DFT results

| Formula | Space group | System | expt. | Method | Remark | Result |
|---|---|---|---|---|---|---|
| Ti₆Al₂O(0001) surface | P3̄m1, #164 | slab thickness = 9.3 Å | - | LDA | doubtful: it includes the strain energy of another functional's geometry | E_surf 2.46 J m-2 |
| La2WO6 | P21/c | - | La2WO6 (phase not stated): formation enthalpy = -2807 kJ/mol | HSE06 | - | E_f -3.04 eV per atom |